Calculations on In3IrSr2 (space group #194) with r²SCAN yield a d_NN(Ir–In) of 2.89 Å and a d_NN(Sr–In) of 3.37 Å. Calculations on Au2Cu2Pt (space group #65) with r²SCAN yield a d_NN(Pt–Cu) of 2.62 Å and a d_NN(Cu–Au) of 2.69 Å. Calculations on CrAl2La3O9 (space group #164) with r²SCAN+U yield a d_NN(Al–O) of 1.88 Å, a d_NN(Cr–O) of 1.95 Å and a d_NN(La–O) of 2.69 Å. With r²SCAN, we obtain for Sc2Pt5Si3 (space group Cmc21) a d_NN(Pt–Si) of 2.34 Å and a d_NN(Sc–Pt) of 2.83 Å. With r²SCAN, we obtain for MgCuSi2O6 (space group #15) a d_NN(Si–O) of 1.58 Å, a d_NN(Cu–O) of 1.93 Å and a d_NN(Mg–O) of 1.96 Å. With r²SCAN+U, we obtain for KMo2P4O14 (space group #2) a d_NN(P–O) of 1.49 Å, a d_NN(Mo–O) of 1.99 Å and a d_NN(K–O) of 2.61 Å. Calculations on Ce3SbSe2 (space group #164) with r²SCAN+rVV10 yield a d_NN(Ce–Se) of 3.03 Å and a d_NN(Ce–Sb) of 3.16 Å. Calculations on Sb2(SO4)3 (space group P21/c) with r²SCAN yield a d_NN(S–O) of 1.44 Å and a d_NN(Sb–O) of 2.03 Å. With r²SCAN, we obtain for orthorhombic sodium borohydride a d_NN(B–H) of 1.22 Å and a d_NN(Na–H) of 2.36 Å. With r²SCAN+rVV10, we obtain for ErKFr2Cl6 (space group #225) a d_NN(Er–Cl) of 2.59 Å, a d_NN(K–Cl) of 2.94 Å and a d_NN(Fr–Cl) of 3.91 Å. Calculations on In2Na2SiS6 (space group #9) with r²SCAN yield a d_NN(Si–S) of 2.12 Å, a d_NN(In–S) of 2.45 Å and a d_NN(Na–S) of 2.75 Å. Calculations on Rh2CaO6 (space group #162) with r²SCAN yield a d_NN(Rh–O) of 1.94 Å and a d_NN(Ca–O) of 2.37 Å.